First-principles data

hexagonal Pd2As by DFT-r2SCAN → shear modulus 16 GPa, Young's modulus 45 GPa
hexagonal GaInO3 by B3LYP, of the electrons alone, at long wavelengths → birefringence 0.029, refractive index 1.984
ThRu3B2 in P6/mmm by DFT-r2SCAN → bulk modulus 243 GPa
Nb2O2(Se2O5)(SeO3)2 in Pc by r2SCAN+rVV10 → density 4.41 g/cm³
BaZnGe3O8 in R-3m, temperature: 300 by Boltzmann equation in PET-OMat, on a structure that the potential relaxed and DFT didn't → share of the lattice thermal conductivity that is tunnelling between modes at 300 K by the Boltzmann equation in a learned potential 11.79 %, share of the heat-carrying phonons' scattering that is by four-phonon collisions at 300 K by the Boltzmann equation in a learned potential 3.7 %, free path beyond which half of the heat is carried at 300 K by the Boltzmann equation in a learned potential 9.7 nm, lattice thermal conductivity along a at 300 K by the Boltzmann equation in a learned potential 4.11 W/(m K), lattice thermal conductivity along b at 300 K by the Boltzmann equation in a learned potential 4.11 W/(m K), lattice thermal conductivity along c at 300 K by the Boltzmann equation in a learned potential 2.32 W/(m K)
SrAl2Si2 in P-3m1 by DFT-r2SCAN → density 2.90 g/cm³, energy above competing phases -63 meV/atom, cohesive energy 4.02 eV/atom, states at Fermi level 0.08 per eV per atom
orthorhombic GaLaO3 in #62 by DFT-r2SCAN → lattice thermal conductivity along a at 300 K by the Boltzmann equation in r2SCAN 4.97 W/(m K), lattice thermal conductivity along b at 300 K by the Boltzmann equation in r2SCAN 3.91 W/(m K), lattice thermal conductivity along c at 300 K by the Boltzmann equation in r2SCAN 5.27 W/(m K), free path beyond which half of the heat is carried at 300 K by the Boltzmann equation in r2SCAN 27.2 nm, mean lattice thermal conductivity with one isotope of each element at 300 K by the Boltzmann equation in r2SCAN 4.74 W/(m K), share of the heat-carrying phonons' scattering that is by four-phonon collisions at 300 K by the Boltzmann equation in r2SCAN 9.2 %
Mg2FeTa2O8 in C2/c by r2SCAN+U → bulk modulus 146 GPa
rhombohedral VCaO2 in #166 by r2SCAN+U → bulk modulus 148 GPa
orthorhombic As2S5 in #43 by r2SCAN+rVV10 → formation energy -0.06 eV/atom; vs lab value: As2S5 (phase not stated): formation enthalpy = -146 kJ/mol (298 K)
Zn2SiO4-II by r2SCANh → computed band gap 4.40 eV; vs lab value: Zn2SiO4 (willemite, R-3): band gap = 5.4 eV
hexagonal HfRb2Si3O9 in #176 by DFT-HSE06 → lattice thermal conductivity along a at 300 K by the Boltzmann equation in HSE06 1.51 W/(m K), lattice thermal conductivity along b at 300 K by the Boltzmann equation in HSE06 1.51 W/(m K), lattice thermal conductivity along c at 300 K by the Boltzmann equation in HSE06 1.89 W/(m K), free path beyond which half of the heat is carried at 300 K by the Boltzmann equation in HSE06 19.1 nm, mean lattice thermal conductivity with one isotope of each element at 300 K by the Boltzmann equation in HSE06 1.65 W/(m K), share of the heat-carrying phonons' scattering that is by four-phonon collisions at 300 K by the Boltzmann equation in HSE06 20.1 %
MgZn2S3 in Cmc21 by perturbation theory (r2SCAN) → electronic permittivity, as AMSET was given it 4.8
cubic MnHf in #227 by DFT-r2SCAN → shear modulus 75 GPa, Young's modulus 180 GPa
SbO2F in Cc, temperature: 300 by DFT-HSE06 → lattice thermal conductivity along c at 300 K by the Boltzmann equation in HSE06 9.05 W/(m K)
MgLu2S4 thiospinel by DFT-r2SCAN → formation energy -2.15 eV/atom
orthorhombic Ni2Co3Y in #65, (221)-oriented surface by DFT-r2SCAN → work function 3.97 eV
cubic GaIrSc2 in #225, (111)-oriented surface by DFT-r2SCAN → work function 3.76 eV
B2 AlLi, (110)-oriented surface by DFT-r2SCAN → work function 3.45 eV
monoclinic CdAg2SiSeS3 in #8 by r2SCAN+rVV10 → volume 22.6 Å³/atom
LiGaPo2 in I-42d by r2SCAN+rVV10 → lattice thermal conductivity in its best direction at 300 K by the Boltzmann equation in r2SCAN 2.10 W/(m K)
triclinic AsTeS2 in #1 by r2SCAN+rVV10 → formation energy -0.04 eV/atom
orthorhombic HgCsI3 in #51 by DFT-HSE06 → computed least direct gap 2.54 eV
monoclinic CuSi2P3 in #9 by DFT-HSE06 → computed least direct gap 0.98 eV
orthorhombic ZnBa2Si3 in #69 by DFT-r2SCAN → shear modulus 44 GPa, Young's modulus 105 GPa
Ag2HgSnTe4 in I-42m by Boltzmann equation in r2SCAN+rVV10 → share of the lattice thermal conductivity that is tunnelling between modes at 300 K by the Boltzmann equation in r2SCAN 11.63 %, mean width of the phonons, as a share of their frequency, in r2SCAN with dispersion forces at 300 K 6.3 %
TaNi2Rh in I4/mmm by r2SCAN, for the best-conducting or the mean polarisation (remark: above a zero of ε1 at 0.65 eV that is too damped to count) → energy of the lowest plasmon for the best-conducting or the mean polarisation 9.87 eV
orthorhombic CuNi2Sc2 in #71 by r2SCAN+rVV10 → formation energy -0.40 eV/atom
YNi4Ge2 in Pnma, (201) surface, no spin by DFT-r2SCAN → work function 3.19 eV
tetragonal Zr2PbO2 in #139 by DFT-HSE06 → volume 16.1 Å³/atom
YPd3Se4 in Pm-3n by DFT-r2SCAN → volume 21.4 Å³/atom
orthorhombic In4AsP3 in #38 by DFT-HSE06 → complexity factor of the holes in HSE06 1.3, hole mass in HSE06, in the lightest direction 0.33 mₑ, hole mass in HSE06, in the heaviest direction 0.68 mₑ, least vertical distance from the holes' band to the next, near its edge, in HSE06 0.03 eV, assured complexity factor of the holes in HSE06 1.3, assured density-of-states mass of the holes in HSE06 0.54 mₑ